Calculated properties

We ran VASP (PBEsol with hybrid band edges) on the 4H polytype of SiC containing 10^16.2 Al dopant atoms/cm³ after 1400 °C growth in a 10^−4 bar hydrogen ambient with anion share 0.9 followed by annealing at 1250 °C (remark: hydrogen from H2 or its compound with the anion, whichever gives it the lower chemical potential) and found that its base-10 logarithm of the hole concentration per cm³ is 14.81, its acceptor ionisation energy is 0.354 eV, its log10 dopant solubility [cm^-3] is 19.00 and its dopant supersaturation is -1.57 eV.